First-principles data

rhombohedral GeTe, antisite tellurium on the germanium sublattice by DD-RSH-CAM (remark: further charges may be stable) → (2+/0) level relative to the valence band maximum 0.14 eV, (2+/0) level's depth below the conduction band minimum 0.43 eV
SrB₂O₄ (space group Pbcn, #60), beryllium at the boron position by DFT-HSE06 (remark: further charges may be stable) → (+/0) level relative to the valence band maximum 0.47 eV, (+/0) level's depth below the conduction band minimum 6.36 eV
Ag2BeGeSe4 (space group I-4), Ho on Ag's site, site 2c at 0 0.5 0.25 by DFT-HSE06 (remark: further charges may be stable; 4f levels left out) → (2+/+) level relative to the valence band maximum 1.11 eV, (2+/+) level's depth below the conduction band minimum 0.58 eV, (+/0) level relative to the valence band maximum 1.19 eV, (+/0) level's depth below the conduction band minimum 0.50 eV
CdAsP (space group I2₁2₁2₁, #24), silicon at the phosphorus position by DFT-HSE06 (remark: further charges may be stable) → (+/-) level relative to the valence band maximum 0.29 eV, (+/-) level's depth below the conduction band minimum 0.86 eV
Au₂(SeO₃)₂(SeO₄) (space group Cmc2₁, #36), vacancy on the oxygen sublattice, Wyckoff position 4a (0, 0.29, 0.81) by DFT-HSE06 (remark: further charges may be stable) → (2+/0) level relative to the valence band maximum 0.64 eV, (2+/0) level's depth below the conduction band minimum 2.03 eV
scheelite-type YVO₄ (space group I4₁/a, #88), antisite vanadium on the yttrium sublattice by r2SCAN with HSE06 band edges → (2+/+) level relative to the valence band maximum 1.92 eV, (2+/+) level's depth below the conduction band minimum 2.48 eV, (+/0) level relative to the valence band maximum 2.28 eV, (+/0) level's depth below the conduction band minimum 2.12 eV, (0/-) level relative to the valence band maximum 3.14 eV, (0/-) level's depth below the conduction band minimum 1.26 eV
SrSiO3 (space group P-1), Si vacancy, site 2i at 0.38 0.66 0.71 by DFT-HSE06 → (+/0) level relative to the valence band maximum 1.45 eV, (+/0) level's depth below the conduction band minimum 4.74 eV, (0/-) level relative to the valence band maximum 1.77 eV, (0/-) level's depth below the conduction band minimum 4.42 eV
ternary skutterudite Rh2Ge3Se3 (space group R-3), Ge vacancy, site 18f at 0.01 0.17 0.84 by DD-RSH-CAM (remark: further charges may be stable) → (-/2-) level relative to the valence band maximum 0.17 eV, (-/2-) level's depth below the conduction band minimum 0.71 eV
amorphous Hf₀.₁₆₆₇Si₀.₁₆₆₇O₀.₆₆₆₇, gold interstitial defect, site-averaged by DFT-HSE06 (remark: this method failed its lab check; a learned potential made the glass) → (2+/+) level relative to the valence band maximum 0.90 eV, (2+/+) level's depth below the conduction band minimum 5.04 eV, (+/0) level relative to the valence band maximum 3.66 eV, (+/0) level's depth below the conduction band minimum 2.28 eV, (0/-) level relative to the valence band maximum 3.00 eV, (0/-) level's depth below the conduction band minimum 2.94 eV
rhombohedral LaAlO₃ (space group R3̄c, #167), fluorine-vacancy pair (F_O–V_O) by PBE0 → (3+/2+) level relative to the valence band maximum 3.82 eV, (2+/+) level relative to the valence band maximum 4.14 eV
ScGa7N8 (space group Cm), Ga on N's site, site 2a at 0.69 0 0.0 by r2SCAN with HSE06 band edges (remark: further charges may be stable) → (4+/2+) level relative to the valence band maximum 1.22 eV, (4+/2+) level's depth below the conduction band minimum 2.17 eV, (2+/+) level relative to the valence band maximum 1.77 eV, (2+/+) level's depth below the conduction band minimum 1.62 eV
chalcopyrite AgAlSe₂, bromine at the selenium position by r2SCAN with HSE06 band edges (remark: further charges may be stable) → (+/-) level relative to the valence band maximum 2.25 eV, (+/-) level's depth below the conduction band minimum 0.05 eV
zinc-blende GaAs (space group F-43m), H on As's site by DFT-HSE06 (remark: further charges may be stable) → (2+/0) level relative to the valence band maximum 0.54 eV, (2+/0) level's depth below the conduction band minimum 0.81 eV, (0/2-) level relative to the valence band maximum 1.08 eV, (0/2-) level's depth below the conduction band minimum 0.27 eV
copper molybdenum oxide (Cu₂MoO₄) (space group Fddd, #70), tantalum at the molybdenum position by r2SCAN with HSE06 band edges → (0/-) level relative to the valence band maximum 0.10 eV
rubidium lutetium oxide (RbLuO₂) (space group R3̄m, #166), native rubidium interstitial by r2SCAN with HSE06 band edges → (+/0) level relative to the valence band maximum 4.98 eV, (+/0) level's depth below the conduction band minimum 0.04 eV
IrSbAs (space group P2₁/c, #14), tellurium at the arsenic position by DD-RSH-CAM (remark: further charges may be stable) → (+/-) level relative to the valence band maximum 0.65 eV, (+/-) level's depth below the conduction band minimum 0.44 eV